When CdZnNi₂F₈ (cadmium zinc nickel fluoride) [#65] is calculated with r2SCAN+U, the 2p orbital population per F atom (occupied states) is 5.8 and the occupied F 2p band center relative to the valence band maximum is -2.99 eV. When Tl₂ScGaCl₆ (thallium scandium gallium chloride) [#148] is calculated with r2SCAN+rVV10, the 6s orbital population per Tl atom (occupied states) is 2.0, the occupied Tl 6s band center relative to the valence band maximum is -3.57 eV, the 6p orbital population per Tl atom (occupied states) is 0.7, the 3d orbital population per Sc atom (occupied states) is 1.5, the 4s orbital population per Ga atom (occupied states) is 1.9 and the occupied Ga 4s band center relative to the valence band maximum is -2.44 eV.